Relaxed structures from a DFT study of an O vacancy near the interface of SiO2 on the polar faces of GaN

They can include metastable forms and reference structures, such as a clean host or a free molecule. Learned potentials proposed many of the starting structures, and made any amorphous part.

A reaction's end (FGa79H7N75O72Si33), relaxed in r2SCAN:
267
Lattice="11.4786 0 0 -0.4415 11.4701 0 0.483 -0.349 25.1699" pbc="T T T"
N 2.302 8.873 0.434
N 8.467 7.224 0.512
N 4.603 11.141 0.595
N 9.389 4.204 0.699
N 6.258 4.908 0.739
N 3.23 5.759 0.713
N 0.122 6.5 0.719
N 5.421 8.041 0.68
N 1.896 0.487 0.849
N 1.019 3.494 0.847
N 10.717 9.588 0.826
N 7.732 10.381 0.84
N 10.324 1.211 0.903
N 7.208 1.95 0.891
N 4.122 2.75 0.962
Ga 4.08 9.375 1.208
Ga 3.729 0.909 1.343
Ga 8.024 5.455 1.267
Ga 1.886 7.086 1.261
Ga 10.262 7.76 1.254
Ga 7.209 8.574 1.322
Ga 1.035 10.117 1.322
Ga 6.768 0.138 1.379
Ga 8.988 2.454 1.436
Ga 2.773 4.022 1.432
Ga 11.13 4.761 1.365
Ga 5.008 6.231 1.363
Ga 0.572 1.73 1.5
Ga 5.893 3.213 1.52
Ga 9.463 10.914 1.494
N 1.911 7.074 3.24
N 10.265 7.803 3.243
N 4.107 9.345 3.208
N 6.771 0.147 3.34
N 3.695 0.917 3.325
N 11.161 4.749 3.322
N 8.077 5.521 3.255
N 5.004 6.283 3.303
N 7.208 8.563 3.275
N 1.035 10.098 3.28
N 0.597 1.705 3.42
N 8.97 2.462 3.388
N 5.889 3.217 3.433
N 2.781 4.005 3.365
N 9.434 10.873 3.416
Ga 3.232 5.802 3.936
Ga 0.135 6.552 3.9
Ga 8.524 7.286 3.936
Ga 5.431 8.077 3.913
Ga 2.365 8.842 3.921
Ga 10.756 9.567 3.948
Ga 1.929 0.405 3.962
Ga 10.305 1.194 4.027
Ga 7.211 1.925 4.008
Ga 4.103 2.706 3.99
Ga 1.015 3.501 3.996
Ga 9.389 4.264 3.965
Ga 6.333 5.025 3.974
Ga 7.654 10.341 3.971
Ga 4.562 11.105 3.95
N 1.919 0.409 5.917
N 7.207 1.94 5.946
N 4.107 2.721 5.939
N 1.02 3.49 5.93
N 9.392 4.265 5.917
N 6.332 5.03 5.921
N 3.252 5.798 5.879
N 0.15 6.553 5.871
N 8.531 7.299 5.9
N 5.453 8.077 5.882
N 2.375 8.854 5.879
N 10.769 9.584 5.901
N 7.667 10.348 5.928
N 4.575 11.115 5.912
N 10.313 1.185 5.975
Ga 3.683 0.918 6.537
Ga 8.972 2.471 6.548
Ga 5.889 3.244 6.543
Ga 2.784 4.029 6.53
Ga 11.168 4.767 6.52
Ga 1.93 7.069 6.501
Ga 10.295 7.819 6.54
Ga 6.785 0.151 6.564
Ga 0.618 1.698 6.568
Ga 8.079 5.533 6.595
Ga 5.009 6.301 6.559
Ga 7.213 8.57 6.565
Ga 4.137 9.334 6.562
Ga 1.042 10.102 6.564
Ga 9.444 10.844 6.56
N 1.955 7.079 8.429
N 6.809 0.161 8.52
N 3.687 0.928 8.485
N 0.638 1.701 8.539
N 8.97 2.464 8.485
N 5.887 3.254 8.491
N 2.768 4.051 8.467
N 11.162 4.756 8.463
N 5.021 6.298 8.516
N 10.293 7.83 8.496
N 7.232 8.577 8.527
N 4.16 9.336 8.522
N 1.051 10.113 8.534
N 9.477 10.836 8.52
N 8.068 5.527 8.566
Ga 4.088 2.758 9.033
Ga 0.19 6.557 9.006
Ga 10.304 1.185 9.063
Ga 7.201 1.974 9.121
Ga 1.025 3.527 9.121
Ga 9.408 4.236 9.14
Ga 4.583 11.141 9.113
Ga 1.959 0.405 9.183
Ga 6.287 5.015 9.232
Ga 3.25 5.816 9.165
Ga 8.544 7.309 9.198
Ga 5.487 8.053 9.208
Ga 2.377 8.829 9.155
Ga 10.799 9.567 9.23
Ga 7.711 10.353 9.163
N 4.024 2.801 10.915
N 0.247 6.549 10.876
N 10.318 1.188 10.981
N 7.177 1.99 11.08
N 0.971 3.529 11.133
N 9.396 4.204 11.086
N 3.256 5.823 11.09
N 2.405 8.847 11.082
N 7.773 10.384 11.123
N 4.594 11.183 11.063
N 1.98 0.439 11.249
N 6.235 4.982 11.249
N 8.547 7.294 11.185
N 5.526 8.057 11.178
N 10.862 9.504 11.265
Ga 0.578 1.7 11.467
Ga 6.848 0.185 11.6
Ga 11.135 4.879 11.606
Ga 4.161 9.355 11.6
Ga 3.793 1.071 11.681
Ga 8.973 2.419 11.724
Ga 5.749 3.145 11.7
Ga 8.042 5.465 11.748
Ga 10.385 7.631 11.673
Ga 2.779 4.06 11.764
Ga 1.925 7.061 11.777
Ga 9.573 10.879 11.755
Ga 7.272 8.625 11.872
Ga 4.938 6.321 11.963
Ga 1.175 10.074 11.984
O 10.644 6.007 13.088
O 4.849 1.994 13.162
H 2.76 3.973 13.285
H 1.679 7.058 13.287
O 10.685 -0.069 13.394
O 8.847 1.842 13.442
F 4.412 9.586 13.378
O 6.617 -0.136 13.458
O 8.159 5.29 13.537
H 5.265 10.959 13.464
O 7.414 8.985 13.677
O 1.808 10.092 13.698
O 4.728 6.421 13.792
Si 9.579 5.533 14.24
Si 9.689 0.795 14.345
Si 6.983 10.27 14.541
Si 4.828 2.301 14.786
O 6.006 3.429 14.945
O 10.045 4.172 14.956
O 8.222 11.182 15.03
Si 3.874 6.668 15.15
O 3.046 8.052 15.093
Si 2.528 9.601 15.076
O 3.407 2.88 15.275
O 2.773 5.456 15.317
O 9.57 6.765 15.291
O 10.531 1.615 15.463
O 5.052 0.918 15.577
O 5.827 10.082 15.649
O 0.904 3.491 15.67
Si 10.826 3.143 15.926
Si 2.423 3.998 15.914
O 7.343 5.694 16.043
Si 4.375 10.808 15.991
Si 6.722 4.174 16.205
O 1.397 9.666 16.249
O 4.774 6.703 16.548
Si 8.459 6.841 16.451
O 8.096 8.422 16.669
O 7.841 3.153 16.754
O 10.378 9.845 16.883
O 5.567 4.345 17.33
O 10.302 3.283 17.472
O 2.587 4.047 17.5
Si 0.406 9.617 17.491
Si 8.912 9.565 17.518
O 4.131 10.718 17.585
O 7.94 10.844 17.732
Si 5.231 5.848 17.869
O 9.074 6.387 17.877
Si 8.788 3.102 18.078
O 0.494 8.19 18.288
O 0.808 10.818 18.528
O 6.568 6.332 18.703
O 8.574 1.712 18.857
Si 2.679 4.818 18.901
O 4.016 5.742 18.925
Si 7.919 0.243 19.034
O 9.29 9.114 19.034
Si 4.797 -0.194 19.081
O 8.326 4.272 19.113
O 1.401 5.787 19.125
Si 8.105 5.882 19.08
O 6.33 0.296 19.194
O 3.892 1.137 19.296
Si 0.958 7.284 19.555
O 2.772 3.62 19.964
Si 1.104 -0.18 20.078
O 3.971 10.044 20.08
O 2.253 7.983 20.227
Si 3.042 2.074 20.32
O 1.577 1.343 20.368
Si 9.354 10.043 20.373
O 8.045 10.985 20.374
O 8.583 6.543 20.468
O 10.594 11.071 20.479
O 11.207 7.107 20.622
Si 2.803 9.325 20.949
O 1.563 10.36 21.041
Si 9.752 7.315 21.29
O 9.444 8.894 21.488
O 3.928 2.2 21.667
O 5.346 0.057 22.325
O 3.21 8.905 22.469
Si 4.826 1.495 22.796
O 9.665 6.732 22.826
O 5.734 8.975 23.39
O 4.922 4.48 23.501
O 11.077 4.586 23.538
O 1.086 7.671 23.531
O 9.78 2.233 23.618
O 6.05 2.255 23.554
O 8.372 4.419 23.63
O 2.333 5.073 23.553
O 1.128 1.21 23.73
O 6.983 6.574 23.65
O 7.799 -0.239 23.792
O 4.291 6.924 23.799
O 8.331 8.642 23.837
Si 2.268 8.713 23.79
Ga 5.61 10.717 23.764
O 9.924 10.661 23.815
Ga 0.759 5.91 23.927
Si 8.538 7.056 23.942
O 1.645 10.222 23.872
O 3.706 1.053 23.953
Si 9.8 3.774 24.044
Ga 6.609 4.019 23.958
Ga 10.864 0.902 24.098
Si 3.784 5.401 24.085
Si 5.747 7.578 24.078
Si 8.458 10.18 24.238
Si 2.318 0.299 24.26
H 7.667 1.57 25.034
H 1.507 3.09 24.994
H 11.145 9.358 24.979
H 4.686 2.426 25.116

A reaction's end (FGa79H7N75O72Si33), relaxed in r2SCAN:
267
Lattice="11.4786 0 0 -0.4415 11.4701 0 0.483 -0.349 25.1699" pbc="T T T"
N 2.305 8.868 0.43
N 8.466 7.223 0.512
N 4.602 11.137 0.591
N 9.39 4.202 0.692
N 6.259 4.903 0.736
N 3.231 5.754 0.708
N 0.124 6.497 0.714
N 5.419 8.038 0.676
N 1.896 0.483 0.843
N 1.02 3.489 0.844
N 10.717 9.585 0.821
N 7.73 10.38 0.835
N 10.325 1.208 0.899
N 7.208 1.948 0.886
N 4.121 2.745 0.958
Ga 4.081 9.371 1.212
Ga 3.728 0.906 1.346
Ga 8.025 5.451 1.269
Ga 1.888 7.08 1.262
Ga 10.263 7.756 1.255
Ga 7.207 8.573 1.324
Ga 1.034 10.112 1.321
Ga 6.767 0.137 1.381
Ga 8.987 2.451 1.434
Ga 2.773 4.017 1.434
Ga 11.13 4.757 1.364
Ga 5.008 6.226 1.363
Ga 0.573 1.726 1.501
Ga 5.892 3.208 1.52
Ga 9.463 10.91 1.493
N 1.911 7.066 3.237
N 10.264 7.796 3.239
N 4.105 9.338 3.205
N 6.768 0.142 3.336
N 3.692 0.911 3.321
N 11.159 4.743 3.318
N 8.074 5.514 3.252
N 5.002 6.276 3.3
N 7.206 8.558 3.271
N 1.034 10.092 3.276
N 0.596 1.699 3.417
N 8.967 2.457 3.383
N 5.886 3.211 3.43
N 2.78 3.998 3.364
N 9.432 10.867 3.412
Ga 3.232 5.794 3.94
Ga 0.135 6.544 3.901
Ga 8.521 7.28 3.935
Ga 5.429 8.07 3.914
Ga 2.363 8.835 3.921
Ga 10.755 9.561 3.947
Ga 1.927 0.398 3.964
Ga 10.303 1.19 4.026
Ga 7.208 1.92 4.009
Ga 4.101 2.699 3.995
Ga 1.014 3.495 3.997
Ga 9.388 4.258 3.965
Ga 6.33 5.018 3.978
Ga 7.65 10.336 3.97
Ga 4.56 11.1 3.951
N 1.916 0.4 5.916
N 7.201 1.932 5.943
N 4.104 2.71 5.941
N 1.018 3.481 5.929
N 9.39 4.257 5.914
N 6.327 5.02 5.922
N 3.252 5.786 5.881
N 0.148 6.542 5.869
N 8.525 7.291 5.895
N 5.449 8.067 5.876
N 2.371 8.844 5.874
N 10.766 9.575 5.896
N 7.658 10.34 5.921
N 4.57 11.107 5.905
N 10.308 1.18 5.97
Ga 3.681 0.907 6.546
Ga 8.964 2.465 6.549
Ga 2.782 4.017 6.537
Ga 11.165 4.756 6.524
Ga 1.93 7.06 6.503
Ga 10.29 7.807 6.533
Ga 6.776 0.143 6.568
Ga 0.614 1.688 6.566
Ga 5.886 3.234 6.553
Ga 8.075 5.524 6.594
Ga 5.008 6.294 6.567
Ga 7.206 8.562 6.569
Ga 4.136 9.326 6.559
Ga 1.041 10.091 6.565
Ga 9.435 10.837 6.551
N 1.957 7.066 8.428
N 6.792 0.149 8.515
N 3.683 0.912 8.492
N 0.632 1.688 8.534
N 8.957 2.458 8.482
N 5.882 3.242 8.5
N 2.763 4.033 8.474
N 11.16 4.742 8.466
N 5.02 6.291 8.523
N 10.286 7.811 8.485
N 7.222 8.568 8.525
N 4.157 9.323 8.505
N 1.048 10.097 8.534
N 9.463 10.829 8.501
N 8.064 5.516 8.56
Ga 10.293 1.177 9.048
Ga 4.085 2.741 9.043
Ga 0.19 6.546 9
Ga 7.192 1.951 9.136
Ga 1.019 3.508 9.132
Ga 9.401 4.227 9.143
Ga 4.575 11.111 9.139
Ga 1.951 0.394 9.177
Ga 6.287 5.006 9.236
Ga 3.251 5.799 9.164
Ga 8.532 7.299 9.193
Ga 5.472 8.057 9.229
Ga 2.394 8.818 9.161
Ga 10.778 9.557 9.196
Ga 7.695 10.349 9.166
N 4.023 2.78 10.93
N 0.251 6.538 10.871
N 10.298 1.183 10.956
N 7.168 1.962 11.087
N 0.965 3.5 11.147
N 9.393 4.199 11.088
N 3.262 5.795 11.09
N 2.423 8.828 11.075
N 7.76 10.377 11.108
N 4.568 11.148 11.072
N 8.543 7.276 11.178
N 5.516 8.059 11.184
N 10.821 9.494 11.217
N 1.967 0.416 11.264
N 6.242 4.971 11.258
Ga 0.549 1.668 11.5
Ga 11.136 4.866 11.603
Ga 10.375 7.622 11.641
Ga 6.802 0.155 11.685
Ga 3.804 1.041 11.659
Ga 8.957 2.406 11.715
Ga 5.759 3.13 11.702
Ga 9.547 10.88 11.73
Ga 2.774 4.038 11.771
Ga 8.047 5.457 11.765
Ga 1.937 7.05 11.756
Ga 4.165 9.354 11.817
Ga 4.948 6.324 11.938
Ga 7.268 8.623 11.857
Ga 1.128 10.027 11.858
O 10.679 6.012 13.088
O 4.89 2.052 13.197
O 10.735 0.003 13.335
H 2.744 3.953 13.296
H 1.727 6.984 13.274
H 4.216 9.378 13.344
O 6.648 -0.112 13.449
O 8.923 1.934 13.466
O 8.198 5.314 13.562
O 7.43 8.978 13.661
O 1.465 9.808 13.667
O 4.739 6.44 13.787
Si 9.623 5.559 14.249
Si 9.731 0.828 14.324
Si 7.017 10.356 14.397
Si 4.943 2.43 14.781
O 6.059 3.611 14.9
O 10.111 4.217 14.992
Si 2.193 9.357 14.976
O 8.305 11.172 14.996
O 3.085 8.06 15.13
Si 3.917 6.642 15.15
F 3.407 10.65 15.164
O 3.497 2.887 15.332
O 2.802 5.457 15.336
O 9.628 6.804 15.298
O 10.575 1.624 15.469
O 5.947 10.121 15.649
O 5.365 1.162 15.72
O 0.963 3.463 15.683
Si 10.872 3.149 15.929
Si 2.469 3.99 15.933
O 7.383 5.783 16.061
Si 4.781 11.095 16.102
Si 6.783 4.264 16.198
O 1.399 9.638 16.316
Si 8.517 6.907 16.454
O 4.797 6.727 16.55
O 7.888 3.218 16.732
O 8.128 8.475 16.672
O 10.385 9.915 16.898
O 5.625 4.387 17.332
O 10.347 3.293 17.48
O 2.616 4.067 17.52
Si 8.903 9.634 17.514
Si 0.372 9.633 17.554
O 4.222 10.811 17.559
O 7.92 10.904 17.742
Si 5.267 5.881 17.877
O 9.116 6.453 17.889
Si 8.824 3.151 18.066
O 0.456 8.197 18.313
O 0.833 10.832 18.555
O 6.596 6.383 18.708
O 8.583 1.77 18.859
Si 2.709 4.851 18.912
O 4.046 5.776 18.927
O 9.296 9.186 19.03
Si 4.822 -0.144 19.109
Si 7.941 0.303 19.06
O 8.362 4.324 19.095
O 1.429 5.817 19.134
Si 8.136 5.934 19.077
O 6.347 0.354 19.231
O 3.889 1.163 19.291
Si 0.957 7.3 19.578
O 2.807 3.661 19.984
O 3.979 10.058 20.042
Si 1.125 -0.137 20.103
O 2.246 8.037 20.216
Si 3.053 2.111 20.329
O 1.582 1.394 20.359
Si 9.37 10.082 20.388
O 8.073 11.043 20.393
O 8.594 6.582 20.475
O 10.62 11.099 20.501
O 11.219 7.115 20.647
Si 2.819 9.358 20.955
O 1.611 10.428 21.06
Si 9.762 7.337 21.31
O 9.463 8.921 21.487
O 3.946 2.205 21.667
O 5.348 0.051 22.32
O 3.225 8.915 22.462
Si 4.835 1.49 22.801
O 9.67 6.745 22.835
O 5.732 8.971 23.383
O 4.929 4.479 23.495
O 11.076 4.591 23.527
O 2.337 5.061 23.545
O 1.109 7.66 23.512
O 9.79 2.235 23.606
O 6.057 2.25 23.552
O 8.374 4.417 23.619
O 6.983 6.573 23.647
O 1.13 1.197 23.715
O 7.797 -0.241 23.782
O 4.288 6.921 23.791
O 8.328 8.644 23.828
Si 2.283 8.706 23.79
Ga 5.609 10.711 23.769
O 9.921 10.662 23.807
O 3.706 1.047 23.944
Ga 0.767 5.903 23.928
Si 8.535 7.059 23.949
O 1.652 10.213 23.866
Si 9.803 3.774 24.038
Ga 6.614 4.018 23.961
Ga 10.866 0.902 24.099
Si 3.787 5.394 24.082
Si 5.745 7.575 24.077
Si 8.456 10.181 24.236
Si 2.319 0.291 24.256
H 7.665 1.568 25.03
H 1.511 3.086 24.991
H 11.146 9.354 24.974
H 4.683 2.424 25.113

A reaction's end (FGa79H7N75O72Si33), relaxed in r2SCAN:
267
Lattice="11.4786 0 0 -0.4415 11.4701 0 0.483 -0.349 25.1699" pbc="T T T"
N 2.304 8.869 0.431
N 8.467 7.223 0.508
N 4.601 11.137 0.592
N 9.388 4.203 0.694
N 6.258 4.905 0.737
N 3.229 5.756 0.71
N 0.122 6.499 0.716
N 5.42 8.037 0.676
N 1.896 0.485 0.844
N 1.017 3.491 0.844
N 10.716 9.586 0.821
N 7.73 10.379 0.834
N 10.323 1.209 0.899
N 7.206 1.948 0.887
N 4.12 2.747 0.96
Ga 4.08 9.371 1.21
Ga 3.727 0.907 1.346
Ga 8.023 5.453 1.267
Ga 1.885 7.082 1.263
Ga 10.261 7.758 1.254
Ga 7.207 8.572 1.322
Ga 1.034 10.114 1.32
Ga 6.766 0.137 1.379
Ga 8.985 2.452 1.434
Ga 2.771 4.019 1.434
Ga 11.128 4.759 1.364
Ga 5.006 6.227 1.364
Ga 0.571 1.727 1.499
Ga 5.891 3.21 1.519
Ga 9.462 10.912 1.492
N 1.908 7.069 3.239
N 10.261 7.799 3.24
N 4.102 9.34 3.206
N 6.765 0.144 3.336
N 3.69 0.913 3.322
N 11.156 4.745 3.319
N 8.071 5.517 3.252
N 4.999 6.279 3.302
N 7.203 8.559 3.271
N 1.031 10.094 3.276
N 0.593 1.701 3.417
N 8.965 2.459 3.383
N 5.883 3.214 3.43
N 2.777 4.001 3.365
N 9.429 10.869 3.412
Ga 3.228 5.797 3.94
Ga 0.131 6.547 3.901
Ga 8.518 7.283 3.935
Ga 5.426 8.073 3.914
Ga 2.36 8.838 3.921
Ga 10.752 9.563 3.946
Ga 1.924 0.401 3.962
Ga 10.3 1.192 4.025
Ga 7.205 1.922 4.008
Ga 4.098 2.702 3.994
Ga 1.011 3.497 3.997
Ga 9.385 4.26 3.965
Ga 6.328 5.021 3.977
Ga 7.648 10.337 3.969
Ga 4.557 11.101 3.95
N 1.911 0.404 5.915
N 7.197 1.936 5.942
N 4.1 2.715 5.941
N 1.013 3.484 5.929
N 9.385 4.261 5.915
N 6.322 5.024 5.922
N 3.246 5.79 5.882
N 0.143 6.546 5.87
N 8.521 7.294 5.896
N 5.444 8.071 5.879
N 2.367 8.849 5.877
N 10.761 9.578 5.896
N 7.655 10.342 5.921
N 4.565 11.11 5.908
N 10.304 1.183 5.97
Ga 3.675 0.912 6.542
Ga 8.96 2.468 6.548
Ga 2.776 4.021 6.536
Ga 11.16 4.759 6.523
Ga 1.923 7.063 6.501
Ga 10.285 7.811 6.535
Ga 6.773 0.147 6.564
Ga 0.609 1.692 6.567
Ga 5.881 3.238 6.551
Ga 8.07 5.528 6.594
Ga 5.003 6.297 6.566
Ga 7.202 8.566 6.568
Ga 4.13 9.33 6.562
Ga 1.034 10.097 6.564
Ga 9.431 10.841 6.551
N 1.947 7.07 8.428
N 6.791 0.156 8.512
N 3.675 0.921 8.488
N 0.627 1.692 8.535
N 8.953 2.461 8.48
N 5.877 3.247 8.499
N 2.756 4.041 8.473
N 11.154 4.746 8.466
N 5.013 6.295 8.524
N 10.28 7.818 8.487
N 7.216 8.572 8.527
N 4.149 9.33 8.516
N 1.039 10.106 8.534
N 9.458 10.833 8.502
N 8.057 5.52 8.562
Ga 4.079 2.748 9.041
Ga 0.181 6.549 9.002
Ga 10.288 1.182 9.05
Ga 7.189 1.958 9.136
Ga 1.013 3.512 9.133
Ga 9.394 4.23 9.142
Ga 4.573 11.131 9.124
Ga 1.946 0.401 9.183
Ga 6.281 5.01 9.237
Ga 3.242 5.805 9.166
Ga 8.527 7.303 9.196
Ga 5.47 8.056 9.221
Ga 2.373 8.823 9.152
Ga 10.772 9.562 9.204
Ga 7.691 10.354 9.165
N 4.016 2.788 10.925
N 0.241 6.542 10.873
N 10.292 1.186 10.957
N 7.162 1.971 11.086
N 0.957 3.505 11.147
N 9.384 4.201 11.086
N 3.25 5.806 11.093
N 2.399 8.836 11.075
N 7.754 10.381 11.105
N 4.568 11.169 11.064
N 8.532 7.281 11.181
N 5.505 8.066 11.196
N 10.82 9.498 11.227
N 1.965 0.426 11.268
N 6.23 4.981 11.26
Ga 0.541 1.673 11.504
Ga 11.126 4.867 11.603
Ga 10.367 7.625 11.65
Ga 6.807 0.165 11.692
Ga 3.797 1.056 11.681
Ga 8.952 2.41 11.721
Ga 5.75 3.137 11.697
Ga 4.153 9.37 11.66
Ga 9.541 10.884 11.734
Ga 2.767 4.043 11.77
Ga 8.039 5.459 11.765
Ga 1.921 7.051 11.764
Ga 7.266 8.632 11.867
Ga 1.12 10.046 11.891
Ga 4.932 6.324 11.956
O 10.663 6.004 13.087
O 4.863 2.033 13.182
O 10.731 0.002 13.335
H 2.747 3.961 13.294
H 1.708 7.011 13.281
O 6.671 -0.088 13.452
O 8.921 1.927 13.468
F 4.127 9.498 13.453
O 8.185 5.295 13.557
O 7.42 8.981 13.663
O 1.491 9.871 13.692
O 4.715 6.447 13.794
Si 9.61 5.54 14.249
Si 9.722 0.817 14.331
Si 6.999 10.356 14.407
Si 4.906 2.384 14.778
O 6.036 3.553 14.913
O 10.097 4.197 14.986
Si 2.278 9.387 14.97
O 8.302 11.158 15
Si 3.895 6.627 15.166
O 3.005 7.998 15.204
O 3.461 2.855 15.315
O 2.803 5.42 15.333
O 9.613 6.783 15.295
H 3.43 10.554 15.261
O 10.563 1.61 15.477
O 5.272 1.086 15.686
O 0.944 3.454 15.692
O 5.936 10.106 15.656
Si 10.856 3.136 15.935
Si 2.455 3.964 15.937
O 7.374 5.749 16.058
Si 4.697 11.011 16.076
Si 6.766 4.23 16.199
O 1.45 9.714 16.3
Si 8.505 6.88 16.454
O 4.795 6.703 16.554
O 7.875 3.189 16.735
O 8.136 8.453 16.675
O 10.411 9.885 16.869
O 5.613 4.362 17.337
O 10.331 3.284 17.484
O 2.618 4.037 17.522
Si 0.41 9.643 17.523
Si 8.933 9.613 17.498
O 4.182 10.765 17.562
O 7.953 10.885 17.727
Si 5.261 5.859 17.88
O 9.108 6.42 17.886
Si 8.81 3.128 18.07
O 0.507 8.202 18.28
O 0.821 10.837 18.553
O 6.59 6.361 18.71
O 8.573 1.746 18.86
Si 2.702 4.831 18.91
O 4.041 5.754 18.93
Si 7.941 0.273 19.039
O 9.332 9.174 19.017
Si 4.813 -0.169 19.097
O 8.346 4.3 19.101
O 1.424 5.804 19.118
Si 8.129 5.91 19.078
O 6.346 0.313 19.194
O 3.897 1.151 19.293
Si 0.967 7.295 19.553
O 2.795 3.645 19.986
Si 1.119 -0.151 20.104
O 3.975 10.047 20.053
O 2.256 8.009 20.22
Si 3.058 2.096 20.329
O 1.591 1.373 20.375
Si 9.374 10.071 20.376
O 8.065 11.013 20.376
O 8.594 6.565 20.471
O 10.614 11.1 20.509
O 11.216 7.119 20.615
Si 2.815 9.339 20.953
O 1.593 10.394 21.054
Si 9.764 7.329 21.294
O 9.458 8.911 21.478
O 3.955 2.205 21.665
O 5.35 0.052 22.323
O 3.223 8.908 22.465
Si 4.838 1.491 22.801
O 9.674 6.742 22.825
O 5.734 8.97 23.385
O 4.924 4.473 23.501
O 11.077 4.59 23.531
O 2.335 5.065 23.549
O 1.101 7.664 23.517
O 9.786 2.235 23.61
O 6.061 2.25 23.555
O 8.374 4.422 23.622
O 6.985 6.573 23.645
O 1.129 1.201 23.719
O 7.799 -0.242 23.784
O 4.292 6.918 23.793
O 8.332 8.643 23.827
Si 2.279 8.708 23.79
Ga 5.61 10.71 23.768
O 9.923 10.662 23.809
O 3.706 1.052 23.945
Ga 0.764 5.907 23.928
Si 8.54 7.056 23.94
O 1.654 10.217 23.866
Si 9.802 3.775 24.04
Ga 6.614 4.019 23.961
Ga 10.865 0.903 24.097
Si 3.786 5.394 24.084
Si 5.747 7.573 24.076
Si 8.457 10.179 24.235
Si 2.32 0.295 24.256
H 7.663 1.568 25.031
H 1.507 3.09 24.991
H 11.143 9.356 24.975
H 4.679 2.424 25.115
